At the r2SCAN+rVV10 level, a (010) slab of Ca2CrNbO6 (P2_1/c) (thickness t = 11.0 Å) (remark: not the ground state) shows a maximum atom-resolved spin moment of 2.494 Bohr magnetons.
According to PBEsol+SOC, CsCrTe2 (C2/m) has a maximum atom-resolved spin moment of 3.158 Bohr magnetons and a largest single-atom μ_orb (magnitude) of 0.021 Bohr magnetons.
At the HISS level, the (100) surface of Sr2CoWO6 (I4/m) (5.5 Å film) (remark: not the ground state) shows a maximum atom-resolved spin moment of 2.499 Bohr magnetons.
According to HSE03, Mo3VTe8 (Pmm2) (remark: doubtful) has a maximum atom-resolved spin moment of 1.736 Bohr magnetons.
According to DFT-r2SCAN, Ba3Ru2NiO9 (P-3m1) (remark: not the ground state) has a maximum atom-resolved spin moment of 1.730 Bohr magnetons.
According to HLE17, HgFeC4N4S4 (I-4) has a maximum atom-resolved spin moment of 3.570 Bohr magnetons.
At the rMS-RPBEl level, a palladium dopant on a nickel site (site 1 of 2) in kagome-staircase Ni3V2O8 (1 out of 6) shows a maximum atom-resolved spin moment of 1.607 Bohr magnetons.
According to PBEsol+SOC, NpOSe (P4/nmm) has a maximum atom-resolved spin moment of 2.803 Bohr magnetons and a largest single-atom μ_orb (magnitude) of 2.423 Bohr magnetons.
According to DFT-PBEsol, a (100)-oriented film of Sr2NiO3Cl (approx. thickness 8 Å, Mn instead of the outermost Ni) has a maximum atom-resolved spin moment of 2.663 Bohr magnetons.
At the DFT (LDA) level, Rb2P2MnS6 (P2_1/c) shows a maximum atom-resolved spin moment of 4.673 Bohr magnetons.
According to DFT-PBEsol, a (100) slab of UPAs (P4/nmm) (thickness t = 3.8 Å) has a maximum atom-resolved spin moment of 0.000 Bohr magnetons.
At the HLE16 level, the (100) surface of NiTa2O6 (P42/mnm) (4.7 Å film) shows a maximum atom-resolved spin moment of 1.503 Bohr magnetons.
At the DFT-HSE06 level, a (010) slab of VNbO4 (C2/c) (thickness t = 10.0 Å) shows a maximum atom-resolved spin moment of 1.628 Bohr magnetons.
At the DFT-r2SCAN level, the (100) surface of LuVO3 (Pnma) (5.5 Å film) (remark: doubtful: the result may have an error that comes from the set-up or the analysis) shows a maximum atom-resolved spin moment of 1.519 Bohr magnetons.
At the DFT-HSE06 level, a (100) slab of HfZr2Cr2N5 (C2/m) (thickness t = 10.4 Å) (remark: doubtful: the result may have an error that comes from the set-up or the analysis) shows a maximum atom-resolved spin moment of 2.976 Bohr magnetons.
According to DFT-r2SCAN, a (100) slab of K2TiF5 (Immm) (thickness t = 9.9 Å) has a maximum atom-resolved spin moment of 0.779 Bohr magnetons.
At the DFT-HSE06 level, a (110) slab of MoGaO4 (I4_1md) (thickness t = 9.2 Å) shows a maximum atom-resolved spin moment of 0.897 Bohr magnetons.
According to DFT-r2SCAN, the neutral sulfur vacancy in NiSO4 (Cmcm) (supercell of 48 atoms) (remark: not the ground state) has a maximum atom-resolved spin moment of 1.745 Bohr magnetons.
At the DFT-r2SCAN level, Sn substituting for Co in La2FeCoO6 (R-3) (1 in 4) shows a maximum atom-resolved spin moment of 3.878 Bohr magnetons.
At the DSH level, Sb substituting for Sn in MgSnF6 (R-3) (1 in 4) (remark: doubtful: differences from other cells or methods may come from unequal k-meshes, smearings or other settings) shows a maximum atom-resolved spin moment of 0.454 Bohr magnetons.
At the DFT-r2SCAN level, a molybdenum dopant on a silicon site in Mg2SiO4 (Fd-3m) (1 out of 8) (remark: doubtful) shows a maximum atom-resolved spin moment of 1.153 Bohr magnetons.
At the DFT-HSE06 level, U2SbN2 (P-3m1) shows a maximum atom-resolved spin moment of 1.361 Bohr magnetons.
According to MS-PBEl, NpO (Fm-3m) has a maximum atom-resolved spin moment of 3.321 Bohr magnetons.
At the DFT-PBEsol level, MgLa2MnO6 (R-3) shows a maximum atom-resolved spin moment of 2.464 Bohr magnetons.
At the DFT-PBEsol level, Li6Ce2BiAs3 (Cm) shows a maximum atom-resolved spin moment of 0.864 Bohr magnetons, an energy relative to the composition-weighted average of Li3CeAs2 and Li3CeBi2 in their P-3m1 forms of 21.56 meV per atom, a density of states N(E) averaged over approximately E_F ± 0.4 eV of 1.620 states/eV per atom and a spin polarisation near the Fermi level of 71.21 %.
At the LDA+U level, a free-standing 2D crystal of Mn2GeBr6 (C2/m) (2 ML) shows a maximum atom-resolved spin moment of 4.593 Bohr magnetons.
At the DFT-r2SCAN level, Li2TlMnBr6 (P-1) shows a maximum atom-resolved spin moment of 3.939 Bohr magnetons.
According to PBEsol+SOC, a (010) slab of SmSeO3Cl (Pnma) (thickness t = 7.1 Å) has a maximum atom-resolved spin moment of 4.961 Bohr magnetons and a largest single-atom μ_orb (magnitude) of 1.857 Bohr magnetons.
According to DFT-PBEsol, a (100) slab of SmOF (Pnma) (thickness t = 6.1 Å) has a maximum atom-resolved spin moment of 4.929 Bohr magnetons.
According to DFT-PBEsol, a (0001) slab of A-type Ho2O3 (thickness t = 11.5 Å) (remark: not the ground state) has a maximum atom-resolved spin moment of 3.844 Bohr magnetons.
According to DFT-r2SCAN, a (010) slab of BaMnF4 (Cmc2_1) (thickness t = 22.6 Å) (remark: not the ground state) has a maximum atom-resolved spin moment of 4.383 Bohr magnetons.
At the GAM level, CsFeF4 (P4/nmm) (remark: not the ground state) shows a maximum atom-resolved spin moment of 4.209 Bohr magnetons.